Simulation summary

Crystal	Symmetry	Case	Method	Remark	Result
AgCr2S4	C2/m, no. 12	(0 0 1) facet, 15.8 Å film	PET-OMat-S (machine-learned potential)	-	specific surface energy 0.71 J/m^2
ZnCu5Sc6	Cmmm, no. 65	-	DFT (r2SCAN)	-	electronic density of states near the Fermi level (within about 0.4 eV) 0.703 states/eV per atom
Zn2HgBeS4	R3m, no. 160	Cd_{Zn} (site 2 of 2), 1 in 8	DFT (PBEsol)	-	calculated width of the largest electronic gap close to EF 0.948 eV; calculated ε(lowest unoccupied) − ε(highest occupied) 0.948 eV
Zn3Cu2Ag	P4/mmm, no. 123	-	hybrid DFT (HSE06)	-	electronic density of states near the Fermi level (within about 0.4 eV) 0.188 states/eV per atom
VMnInF6	P312, no. 149	(11-20) facet, 11.0 Å film	HISS	-	ionization potential 6.68 eV
Rh2ZnGe	Fm-3m	(110) surface, 6.3 Å film	hybrid DFT (HSE06)	-	E_vac − EF 4.61 eV
Ga3NbTi4	I4/mcm, no. 140	(1 0 1) facet, 6.7 Å film	DFT (r2SCAN)	doubtful	specific surface energy 1.98 J/m^2
Sn3Y10Te3	P-62m, no. 189	-	DFT (PBEsol)	-	electronic density of states near the Fermi level (within about 0.4 eV) 0.758 states/eV per atom